Simulation summary

Task: estimate the HISS result for orthorhombic In<sub>5</sub>P<sub>2</sub>Sb<sub>3</sub> (Immm).
Answer: calculated bandgap energy 0.00 eV

Task: estimate the r²SCAN+SOC result for the (110) surface of Mg4Rh5Zn (P4/mmm) (6.5 Å film) (remark: doubtful).
Answer: density of states within about 0.2 eV of the Fermi energy 0.881 states/eV per atom

Task: estimate the SevenNet-0+D3(BJ) (machine-learned potential) result for cubic Ba<sub>3</sub>S<sub>5</sub>Si (P-43m).
Answer: K<sub>0</sub> 40 GPa

Task: estimate the BLYP result for a hexagonal CoGaY(10-10) slab (P-62m) (17.9 Å film) (remark: doubtful: it includes the strain energy of another functional's geometry).
Answer: E<sub>surf</sub> 1.25 J/m^2

Task: estimate the r²SCAN+rVV10 result for a neutral Y vacancy (site 1 of 3) in Y5Pd4Ga (P4/mmm) (40-atom cell).
Answer: density of states within about 0.4 eV of the Fermi energy 0.551 states/eV per atom

Q: What does r²SCAN give for Ti3Nb3Co7 (R3m) (remark: doubtful)?
A: The lattice parameter along the a axis is 4.834 Å and the unit-cell parameter c is 25.98 Å.

Task: estimate the r²SCAN result for Mg14AlSn (Amm2).
Answer: lattice parameter along the a axis 10.13 Å, b lattice parameter 6.424 Å and unit-cell parameter c 10.82 Å

Task: estimate the AM05 result for monoclinic Al<sub>2</sub>Ga<sub>2</sub>S<sub>2</sub>Se<sub>3</sub> (Cm).
Answer: density of states within about 0.4 eV of the Fermi energy 0.212 states/eV per atom

Q: What does r²SCAN give for a cubic AuMgSb(110) slab (F-43m) (9.1 Å film)?
A: The E<sub>surf</sub> is 0.68 J/m^2.

Task: estimate the PBEsol result for a rhombohedral CaSn<sub>6</sub>Sr(10-11) slab (R-3m) (11.5 Å film).
Answer: E<sub>surf</sub> 0.51 J/m^2

Q: What does PBEsol give for trigonal CuInPd<sub>2</sub> (P3m1)?
A: The elastic tensor component C<sub>13</sub> is 110.3 GPa, the elastic tensor component C<sub>33</sub> is 254.0 GPa, the elastic tensor component C<sub>44</sub> is 51.41 GPa, the VRH Poisson's ratio is 0.369, the longitudinal wave speed c<sub>L</sub> in a polycrystal is 4.280 km/s and the shear sound speed (polycrystalline) is 1.952 km/s.

Q: What does PBEsol give for Zr substituting for Bi in NiPtBi2O8 (P2/m) (1 in 4) (remark: doubtful: the cells may be in different spin or electronic states, so their differences needn't come from the stated change)?
A: The substitution energy E<sub>sub</sub> is -6.88 eV.